Calculated properties

Ni2PtGa [P4/mmm, no. 123] was studied in r²SCAN, with independent particles, where its optical constant k of the film at 365 nm equals 2.64 and its index of refraction of the film at 365 nm equals 1.87.

Within r²SCAN, the (121) surface plane of Ca2PtO4 [Pbam, no. 55] (remark: may be polar) is found to have a surface formation energy of 1.61 J m-2.